formula	symmetry	method	conduction-band effective mass [mₑ]
MoWTe4	P-6m2, no. 187	rev-vdW-DF2	0.46